First-principles data

With r2SCAN+rVV10, we obtain for the etch step (*Ge)3GeBr + H2O(g) → (*Ge)2GeBr(OH) + *GeH (H2O breaking the Ge-Ge back bond) on Ge(111), with one Br on each top Ge atom (1.25 nm² cell) a r(Ge-O) at the TS, bond formed of 1.83 Å, a r(Ge-H) at the TS, bond formed of 1.63 Å, a r(O-H) at the TS, bond broken of 1.32 Å, a Ge-Ge distance at the transition state, a bond that the reaction breaks of 3.60 Å and a lower limit of the imaginary vibrational frequency at the transition state of 776 cm-1.